r²SCAN predicts that Cr2BaO4 (space group Pmmn) has a D_calc of 5.40 g/cm³, a ΔE vs. competing phases of -60 meV atom⁻¹ and an energy of cohesion of 5.54 eV/atom. As measured, Cr2BaO4 (orthorhombic) has a density of 4.9 g/cm³.

r²SCAN gives pyrochlore Tc2Nd2O7 an enthalpy of formation of -2.66 eV/atom.

r²SCAN gives TaTmGe (space group P4/nmm) an average volume per atom of 20.4 Å³/atom.

RPBE predicts that the CaB2C6 (0001) surface (space group P6/mmm) has a DFT-RPBE adsorption energy E_ads of H of -0.15 eV.

r²SCAN gives AlZn2CuS4 (space group I-4) an average volume per atom of 18.9 Å³/atom.

r²SCAN gives Zr3Sc5N8 (space group R-3m) a D_calc of 5.45 g/cm³, a ΔE vs. competing phases of 3 meV atom⁻¹, an energy of cohesion of 6.85 eV/atom and a density of states at the Fermi energy of 0.21 per eV per atom.

r²SCAN gives beta-U2Na2O7 a self-trapped electron level depth of 1.62 eV and a self-trapping energy EST for electrons of 0.76 eV.

r2SCAN+D4 predicts that HfSe3 (space group P21/m) has a D_calc of 7.21 g/cm³ and a ΔE vs. competing phases of -7 meV atom⁻¹.

r²SCAN gives the epsilon-FeSi (210) surface (space group P213) (spin-restricted) a surface energy γ of 2.96 J m⁻².

r²SCAN gives the AgNiY (001) surface (space group Pmma) (spin-restricted) a WF of 4.06 eV.

r2SCAN+rVV10 predicts that ZnAg2GeTe4 (space group I-4) has an average volume per atom of 30.0 Å³/atom.

r²SCAN gives WGeAs (space group C2/m) a compression modulus of 164 GPa.